HSE06 ΔSCF on r²SCAN+rVV10 geometries predicts that a surface O atom (bonded to H and 2 Al, and to Al of the adsorbate; donating 2 H bonds to O; level with the adsorbate-free surface's top heavy atom) beside intact adsorbed AlCl on hydroxylated α-Al2O3(0001) termination with 15.3 μ-OH/nm² (areal coverage of 0.73 per square nanometer) (remark: its lab check passed, but had no case like this; partly dissociated, with a bond stretched by over 18%) has a core-level O 1s binding energy (from the vacuum level of the adsorbate-free surface, calibrated to one measured line) of 535.90 eV and a core-level O 1s binding-energy shift (relative to the substrate's own line) of 1.75 eV.

HSE06 ΔSCF on r²SCAN+rVV10 geometries predicts that an O atom (in C2H4O; bonded to C, and to Si of the surface) of reacted MeCHO (inserted into a surface Si-O bond) on amorphous SiO2 surface with F at an areal density of 4.1 atoms/nm² (areal coverage of 0.69 per square nanometer) (remark: its lab check passed, but had no case like this; one small patch, and a learned potential made the glass; the surface is metastable, as it has a lower form; other products may be lower) has a core-level O 1s binding energy (from the vacuum level of the adsorbate-free surface, calibrated to one measured line) of 538.46 eV and a core-level O 1s binding-energy shift (relative to the substrate's own line) of -0.34 eV.

PBEsol ΔSCF on r²SCAN+rVV10 geometries gives a surface O atom (bonded to 3 Hf; 1.3 Å below the surface's top heavy atom; one of 3 alike) of hydroxylated (-111) surface of monoclinic HfO2 with 2.3 terminal and 2.3 bridging OH groups per nm² (remark: its lab check passed, but had no case like this) a core-level O 1s binding energy (from the vacuum level, calibrated to one measured line) of 534.90 eV and a core-level O 1s binding-energy shift (relative to the substrate's own line) of -0.45 eV.